First-principles data

compound & symmetry & theory & remark & enthalpy of mixing ΔH$_{mix}$ from the P63/mmc end members AlAs and AlSb [meV/atom] \\
\hline
Al$_3$Sb$_2$As & Cmcm, orthorhombic & HSE06 & doubtful: it includes the strain energy of another functional's geometry & 11.72 \\